* CaSbS2F (P4/nmm): r²SCAN+rVV10 N(E_F) with SOC 0.001 per eV per atom